Calculated properties

an O vacancy with added H near the interface of amorphous Al2O3 on amorphous In3GaZn2O8, 2.6 Å into the amorphous In3GaZn2O8 from interface 1
functional: r²SCAN
remark: one site in one model; the defect moves or rebonds away from this site; a lower structure may be missing; the passivant doesn't stay bonded at the defect; includes a wider rearrangement of the stack; its depth differs with its charge; not checked against measurements
passivation reaction energy (negative if exothermic) exchanging atoms with H2 molecules (Fermi level at mid-gap of amorphous In3GaZn2O8): -1.91 eV

oxygen vacancy with 2 incorporated hydrogen atoms near the interface of amorphous HfO2 on amorphous InGa3Zn2O8, 0.2 Å into the a-HfO2 from interface 1
functional: HISS
remark: one site in one model; includes a wider rearrangement of the stack; a lower structure may be missing; the passivant doesn't stay bonded at the defect; not checked against measurements
passivation reaction energy (negative if exothermic) exchanging atoms with H2 molecules (Fermi level at mid-gap of amorphous InGa3Zn2O8): -3.83 eV

defect complex of Mg_In and H near the interface of amorphous HfO2 on amorphous In3GaZn2O8, 3.2 Å into the a-In3GaZn2O8 from interface 1
functional: HISS
remark: one site in one model; not checked against measurements
passivation reaction energy (negative if exothermic) exchanging atoms with H2 molecules (Fermi level at mid-gap of amorphous In3GaZn2O8): -1.97 eV

an N dangling bond (backed by two Si) with added H near the interface of nitrided SiO2 on Si(110), 0.2 Å into the Si from interface 2
functional: HSE
remark: one site in one model; the defect moves or rebonds away from this site; a lower structure may be missing; this method missed its lab check
passivation reaction energy (negative if exothermic) exchanging atoms with H2 molecules (Fermi level at mid-gap of Si): -1.12 eV

N dangling bond (back-bonded to two Si atoms) with added H near the Si3N4/Si(001) interface, 0.1 Å from interface 2 on the Si side
functional: HSE
remark: one site in one model; a lower structure may be missing; this method missed its lab check
passivation reaction energy (negative if exothermic) exchanging atoms with H2 molecules (Fermi level at mid-gap of Si): -1.49 eV

defect complex of W_Ga and H near the interface of amorphous Al2O3 on amorphous InGaZnO4, 0.5 Å into the a-InGaZnO4 from interface 1
functional: HISS
remark: one site in one model; includes a wider rearrangement of the stack; the passivant doesn't stay bonded at the defect; not checked against measurements
passivation reaction energy (negative if exothermic) exchanging atoms with H2 molecules (Fermi level at mid-gap of amorphous InGaZnO4): -1.02 eV

W-for-In substitution with H introduced near the bixbyite In2O3(001)/amorphous Al2O3 heterointerface, located in bixbyite-type In2O3 at a distance of 6.6 Å from interface 1
functional: HSE
remark: one site in one model; the passivant doesn't stay bonded at the defect; an unsure charge correction; not checked against measurements
passivation reaction energy (negative if exothermic) exchanging atoms with H2 molecules (Fermi level at mid-gap of bixbyite In2O3): -1.22 eV

N on O's site with added H near the interface of amorphous HfO2 on amorphous InGaZn4O7, 6.7 Å into the amorphous InGaZn4O7 from interface 1
functional: HISS
remark: one site in one model; includes a wider rearrangement of the stack; the passivant doesn't stay bonded at the defect; its depth differs with its charge; not checked against measurements
passivation reaction energy (negative if exothermic) exchanging atoms with H2 molecules (Fermi level at mid-gap of amorphous InGaZn4O7): -1.96 eV

O dangling bond (backed by three Hf) with added H near the interface of amorphous HfO2 on monolayer MoS2, 2.0 Å into the a-HfO2 from interface 1
functional: HSE06+D3(BJ)
remark: one site in one model; a lower structure may be missing; not checked against measurements
passivation reaction energy (negative if exothermic) exchanging atoms with H2 molecules (Fermi level at mid-gap of monolayer MoS2): -1.73 eV

a C dangling bond (backed by three Si) with added H near the interface of SiO2 on 4H-SiC(11-20), 0.9 Å into the 4H-SiC from interface 1
functional: HISS
remark: one site in one model; a lower structure may be missing; the same calculation in HSE06 missed its lab check
passivation reaction energy (negative if exothermic) exchanging atoms with H2 molecules (Fermi level at mid-gap of 4H-SiC): -2.23 eV

Si dangling bond (backed by three N) with added H near the interface of SiO2 on Si3N4 (model 2), 2.4 Å into the a-Si3N4 from interface 2
functional: HSE
remark: one site in one model; a lower structure may be missing; not checked against measurements
passivation reaction energy (negative if exothermic) exchanging atoms with H2 molecules (Fermi level at mid-gap of amorphous Si3N4): -1.81 eV

defect complex of Si_Zn and H near the interface of amorphous Al2O3 on amorphous InGaZn4O7, 2.6 Å into the a-InGaZn4O7 from interface 1
functional: r²SCAN
remark: one site in one model; includes a wider rearrangement of the stack; not checked against measurements
passivation reaction energy (negative if exothermic) exchanging atoms with H2 molecules (Fermi level at mid-gap of amorphous InGaZn4O7): -0.90 eV

O vacancy with added 2 H near the interface of Si4O5N2 on Si(001), 0.3 Å into the a-Si4O5N2 from interface 1
functional: r²SCAN
remark: one site in one model; not checked against measurements
passivation reaction energy (negative if exothermic) exchanging atoms with H2 molecules (Fermi level at mid-gap of Si): -0.57 eV

an O vacancy with added 2 H near the interface of amorphous HfO2 on amorphous In2O3, 5.4 Å into the amorphous HfO2 from interface 1
functional: r²SCAN
remark: one site in one model; a nearby site is lower; a lower state of another sort isn't counted; a lower structure may be missing; the passivant doesn't stay bonded at the defect; not checked against measurements
passivation reaction energy (negative if exothermic) exchanging atoms with H2 molecules (Fermi level at mid-gap of amorphous In2O3): -2.83 eV

dangling bond on twofold Hf-coordinated O with H added near the interface between amorphous HfO2 and a WSe2 monolayer, 1.1 Å into the a-HfO2 from interface 1
functional: HISS
remark: one site in one model; a lower structure may be missing; not checked against measurements
passivation reaction energy (negative if exothermic) exchanging atoms with H2 molecules (Fermi level at mid-gap of monolayer WSe2): -0.86 eV

In on Si's site with added H near the interface of HfO2/SiO2 on Si0.75Ge0.25(001) strained to Si, 3.0 Å into the Si0.75Ge0.25 from interface 1, the upper (001) face of Si0.75Ge0.25 against SiO2
functional: HSE
remark: one site in one model; not checked against measurements
passivation reaction energy (negative if exothermic) exchanging atoms with H2 molecules (Fermi level at mid-gap of Si0.75Ge0.25): 0.41 eV